Ir$_{2}$Ba$_{5}$O$_{9}$ in P321 / r²SCAN / average volume of barium atoms by Bader partitioning: 23.8 Å³ / average volume of iridium atoms by Bader partitioning: 11.8 Å³ / average volume of oxygen atoms by Bader partitioning: 13.7 Å³
Cs2Rb2P2O7 in C2/m / r²SCAN / average volume of cesium atoms by Bader partitioning: 33.2 Å³ / average volume of rubidium atoms by Bader partitioning: 25.4 Å³ / average volume of phosphorus atoms by Bader partitioning: 3.0 Å³ / average volume of oxygen atoms by Bader partitioning: 17.6 Å³
Fr2TcCl6 in Fm-3m / r2SCAN+rVV10 / average volume of francium atoms by Bader partitioning: 39.2 Å³ / average volume of technetium atoms by Bader partitioning: 12.3 Å³ / average volume of chlorine atoms by Bader partitioning: 30.3 Å³
C$_{19}$H$_{18}$N$_{2}$ in P-1 / r2SCAN+rVV10 / average volume of carbon atoms by Bader partitioning: 10.2 Å³ / average volume of hydrogen atoms by Bader partitioning: 6.9 Å³ / average volume of nitrogen atoms by Bader partitioning: 16.5 Å³